Calculated properties

formula	symmetry	method	result
hexagonal LaHfB4	P6/mmm, #191	r2SCAN	calculated band gap 0.00 eV
orthorhombic K3LuAs2	Ibam, #72	r2SCAN+rVV10	cell volume per atom 34.7 Å3/atom